Ba3Ca4PbTe8 in I4/mmm, tetragonal was studied in r²SCAN, where its formation enthalpy equals -1.75 eV atom⁻¹. Measurements on Ir2S3 (Pbcn) find a formation enthalpy of -234 kJ/mol. Ir2S3 in Pbcn, orthorhombic was studied in LDA (remark: doubtful: it includes the strain energy of another functional's geometry), where its formation enthalpy equals -0.62 eV atom⁻¹. Within PBEsol, RuSi2TiV in Pmc2_1, orthorhombic is found to have a formation enthalpy of -0.65 eV atom⁻¹. Cl6InK4Tl in C2/m, monoclinic was studied in HSE06, where its formation enthalpy equals -1.71 eV atom⁻¹.